Computed values

1. SiMe3Cl adsorbed on GaN(10-10), with one OH on each top Ga and one H on each top N, coverage 1.01 per nm², reacted: split into SiC3H10O (with OH from the surface, unbound) and Cl (on Ga), 1 Si-Cl bond opened: rev-vdW-DF2//r2SCAN+rVV10 (remark: not checked against measurements; other products may be lower) reaction energy for chemisorption from the gas, with reaction at the surface (negative = exothermic) -1.14 eV
2. hexafluorobutadiene adsorbed on Ge(100)-(2×1), with one OH and one H on each dimer, and every OH on the same side of the row, coverage 0.78 per nm², reacted: C4HOF6 (with OH from the surface, on Ge): r2SCAN+rVV10 (remark: not checked against measurements; other products may be lower) reaction energy for chemisorption from the gas, with reaction at the surface (negative = exothermic) -1.63 eV
3. ZrCl4 adsorbed on a bare amorphous Al2O3 slab, coverage 0.90 per nm², reacted: split into ZrCl3 (on Al and O) and Cl (on Al), 1 Zr-Cl bond opened: HSE06-D3//r2SCAN+rVV10 (remark: not checked against measurements; one small patch, and a learned potential made the glass; other products may be lower) reaction energy for chemisorption from the gas, with reaction at the surface (negative = exothermic) -3.43 eV
4. Ga(CH3)3/GaSb(110) (clean surface), coverage 0.63 per nm², reacted: split into GaC2H6 (on Sb) and CH3 (on Ga), 1 Ga-C bond opened: rev-vdW-DF2//r2SCAN+rVV10 (remark: the same calculation in r2SCAN+rVV10 missed its lab check; other products may be lower) reaction energy for chemisorption from the gas, with reaction at the surface (negative = exothermic) -0.99 eV
5. SiH3Cl(ads) on bare monoclinic-phase HfO2(-111), coverage 0.76 per nm², reacted: split into SiH3 (on O) and Cl (on Hf), 1 Si-Cl bond opened: r2SCAN+rVV10 (remark: not checked against measurements; other products may be lower) reaction energy for chemisorption from the gas, with reaction at the surface (negative = exothermic) -2.39 eV
6. H2O2 on clean Al(111), coverage 0.91 per nm², reacted: split into OH2 (on Al) and O (on Al), 1 O-O and 1 O-H bonds opened and 1 O-H bond formed: r2SCAN+rVV10 (remark: this method missed its lab check) reaction energy for chemisorption from the gas, with reaction at the surface (negative = exothermic) -6.32 eV
7. HBr on InP(100)-(2×2) whose top layer is P dimers, each capped by one H, coverage 0.72 per nm², reacted: split into Br (on In) and H (on P), 1 Br-H bond opened: RPBE-D3//r2SCAN+rVV10 (remark: not checked against measurements; other products may be lower) reaction energy for chemisorption from the gas, with reaction at the surface (negative = exothermic) -1.10 eV
8. Ga(CH3)3/GaP(110) (clean surface), coverage 0.80 per nm², reacted: split into GaC2H6 (on P) and CH3 (on Ga), 1 Ga-C bond opened: ωB97M-V//r2SCAN+rVV10 (remark: the same calculation in r2SCAN+rVV10 missed its lab check; other products may be lower) reaction energy for chemisorption from the gas, with reaction at the surface (negative = exothermic) -1.63 eV
9. ZrCl4 adsorbed on bare Si(111), with adatoms and rest atoms (2×2), coverage 0.65 per nm², reacted: split into ZrCl3 (on Si) and Cl (on Si), 1 Zr-Cl bond opened: rev-vdW-DF2//r2SCAN+rVV10 (remark: the same calculation in r2SCAN+rVV10 missed its lab check; other products may be lower) reaction energy for chemisorption from the gas, with reaction at the surface (negative = exothermic) -1.47 eV
10. Si2H6 adsorbed on hydroxylated bixbyite In2O3(111), with 3.4 bridging OH per nm², coverage 0.56 per nm², reacted: split into 2 × SiH3 (on O), 1 Si-Si bond opened: rev-vdW-DF2//r2SCAN+rVV10 (remark: not checked against measurements; electrons probably enter the slab's conduction band, so it's sensitive to the cell and method; other products may be lower) reaction energy for chemisorption from the gas, with reaction at the surface (negative = exothermic) -2.53 eV
11. Si2H6 adsorbed on fluorinated β-Ga2O3(010), with 2.9 terminal F and 8.7 bridging F per nm², coverage 0.73 per nm², reacted: split into SiH2F (with F from the surface, on O) and SiH4 (unbound), 1 Si-H and 1 Si-Si bonds opened and 1 Si-H bond formed: RPBE-D3//r2SCAN+rVV10 (remark: not checked against measurements; the surface is metastable, as it has a lower form; other products may be lower) reaction energy for chemisorption from the gas, with reaction at the surface (negative = exothermic) -1.20 eV
12. Cl2 adsorbed on bare rutile SnO2(110), coverage 0.78 per nm², reacted: split into Cl (on O) and Cl (on Sn), 1 Cl-Cl bond opened: r2SCAN+rVV10 (remark: not checked against measurements; depends on the slab's thickness; other products may be lower) reaction energy for chemisorption from the gas, with reaction at the surface (negative = exothermic) -1.44 eV
13. acetylacetone (enol) adsorbed on bare monoclinic ZrO2(001), coverage 0.93 per nm², reacted: split into C5H7O2 (on Zr) and H (on O), 1 O-H bond opened: HSE06-D3//r2SCAN+rVV10 (remark: the surface is metastable, as it has a lower form; other products may be lower) reaction energy for chemisorption from the gas, with reaction at the surface (negative = exothermic) -4.03 eV
14. Sn(NMe2)4 adsorbed on fluorinated anatase TiO2(101), with 5.2 terminal F and 5.2 bridging F per nm², coverage 0.86 per nm², reacted: its Sn on 2 F, rearranged, and in the adsorbate 1 Sn-N bond opened and 1 N-N bond formed: RPBE-D3//r2SCAN+rVV10 (remark: not checked against measurements; electrons probably enter the slab's conduction band, so it's sensitive to the cell and method; other products may be lower) reaction energy for chemisorption from the gas, with reaction at the surface (negative = exothermic) -1.18 eV
15. N2H4/TiN(111) (Ti-terminated, clean), coverage 1.08 per nm², reacted: split into 2 × NH2 (on Ti), 1 N-N bond opened: r2SCAN+rVV10 (remark: this method missed its lab check; the slab's magnetism is unchecked; the slab's magnetism is probably much exaggerated; other products may be lower) reaction energy for chemisorption from the gas, with reaction at the surface (negative = exothermic) -5.88 eV
16. XeF2 on clean Ta(110), coverage 0.81 per nm², reacted: split into Xe (unbound) and 2 × F (on Ta), 2 Xe-F bonds opened: r2SCAN+rVV10 (remark: this method missed its lab check) reaction energy for chemisorption from the gas, with reaction at the surface (negative = exothermic) -8.87 eV
17. PH3 adsorbed on bare Ni(100), coverage 1.04 per nm², reacted: split into P (on Ni) and 3 × H (on Ni), 3 P-H bonds opened: RPBE (remark: the same calculation in r2SCAN+rVV10 missed its lab check; other products may be lower) reaction energy for chemisorption from the gas, with reaction at the surface (negative = exothermic) -2.82 eV
18. SiH3(NiPr2)/β-Si3N4(0001) (clean surface), coverage 0.67 per nm², reacted: split into SiC6H14N (on N and Si), H (on Si) and 2 × H (on N), 1 Si-H and 2 C-H bonds opened: rev-vdW-DF2//r2SCAN+rVV10 (remark: not checked against measurements; the surface is metastable, as it has a lower form; other products may be lower) reaction energy for chemisorption from the gas, with reaction at the surface (negative = exothermic) -6.88 eV
19. ZrCl4 adsorbed on zinc-blende ZnS(110), with one H2S for each top Zn, a third of them split into SH and H, coverage 0.82 per nm², reacted: its Zr on 2 S, 1 of its Cl on 1 Zn, H2S came loose from the slab, and in the surface 1 S-Zn and 1 S-H bonds opened and 1 S-H bond formed: RPBE-D3//r2SCAN+rVV10 (remark: not checked against measurements; other products may be lower) reaction energy for chemisorption from the gas, with reaction at the surface (negative = exothermic) -0.86 eV
20. CF2 on amorphous Ta2O5 with 4.7 OH/nm², coverage 0.79 per nm², reacted: CHF2 (with H from the surface, on O): r2SCAN+rVV10 (remark: not checked against measurements; one small patch, and a learned potential made the glass; the surface is metastable, as it has a lower form; other products may be lower) reaction energy for chemisorption from the gas, with reaction at the surface (negative = exothermic) -3.43 eV